[r2SCAN with HSE06 band edges] Zr3N4 in Pnma, Si on N's site, site 4c at 0.01 0.25 0.77 (remark: further charges may be stable): unpaired electrons (charge +3) = 0.00, unpaired electrons (charge +1) = 0.00, unpaired electrons (charge 0) = 1
[r2SCAN with HSE06 band edges] SrZrF6 (strontium hexafluorozirconate) in Cmme, Ta on the Zr site: unpaired electrons (charge +1) = 0.00, unpaired electrons (charge 0) = 1, unpaired electrons (charge -1) = 2
[r2SCAN with HSE06 band edges] CuS3ScSr in Cmcm, Sr monovacancy (remark: further charges may be stable): unpaired electrons (charge -1) = 1, unpaired electrons (charge -2) = 0.00
[r2SCAN with HSE06 band edges] Al2S3 in I41/amd, N on S's site, site 16h at 0 0.01 0.75 (remark: further charges may be stable): unpaired electrons (charge 0) = 1, unpaired electrons (charge -1) = 0.00